{"compound": "Cd2ZnSSe2", "space_group": "Cm", "system": "+2% biaxial strain in the (100) plane", "method": "SevenNet-0 (machine-learned potential)", "strain energy Es [meV/atom]": 4.149, "average in-plane stress (σxx + σyy)/2 (tensile > 0) [GPa]": 1.263}
{"compound": "Sn2SbVO6", "space_group": "Amm2, No. 38", "method": "DFT-PBE", "remark": "without LO-TO splitting", "maximum zone-center phonon frequency (no LO-TO splitting) [cm⁻¹]": 812}
{"compound": "zinc-blende AlP", "space_group": "F-43m, No. 216", "experiment": "band gap 2.45 eV (zincblende, 298 K, indirect)", "method": "PBEsol0", "calculated Eg [eV]": 2.87}
{"compound": "ordered TiPtSi0.5Ge0.5", "space_group": "P-4m2, No. 115", "method": "hybrid DFT (HSE06)", "calculated direct gap Eg,dir [eV]": 1.684}